ordered In$_{0.5}$Al$_{1.5}$O$_{3}$ (No. 12) was studied in SevenNet-0 (machine-learned potential), where its wavenumber of the lowest-lying optical phonon at the Brillouin zone centre (negative if imaginary) equals 115.7 cm⁻¹.

Within GGA-PBEsol, alpha-Mg$_{2}$V$_{2}$O$_{7}$ (under uniaxial strain of -3% in the [010] direction) is found to have a wavenumber of the lowest-lying optical phonon at the Brillouin zone centre (negative if imaginary) of 106.4 cm⁻¹.

LaSnAgN (Cmcm) was studied in SevenNet-l3i5 (machine-learned potential), where its wavenumber of the lowest-lying optical phonon at the Brillouin zone centre (negative if imaginary) equals -310.8 cm⁻¹.

LiVRuSi (No. 216) was studied in PET-OMat-S (machine-learned potential), where its wavenumber of the lowest-lying optical phonon at the Brillouin zone centre (negative if imaginary) equals 248.8 cm⁻¹.

Within PET-OMat-S (machine-learned potential), Pd$_{3}$Mn$_{7}$ (No. 12) is found to have a wavenumber of the lowest-lying optical phonon at the Brillouin zone centre (negative if imaginary) of 53.05 cm⁻¹.

Ca$_{2}$Zr$_{2}$N$_{5}$ (No. 123) was studied in SG4, where its wavenumber of the lowest-lying optical phonon at the Brillouin zone centre (negative if imaginary) equals 26.29 cm⁻¹.

La$_{2}$Y$_{2}$O$_{4}$I$_{3}$Br (No. 107) was studied in MACE-MPA-0+D3(BJ) (machine-learned potential), where its wavenumber of the lowest-lying optical phonon at the Brillouin zone centre (negative if imaginary) equals 49.24 cm⁻¹.

Within r²SCAN, ThFe2Si2 (I4/mmm) is found to have a wavenumber of the lowest-lying optical phonon at the Brillouin zone centre (negative if imaginary) of 129.9 cm⁻¹.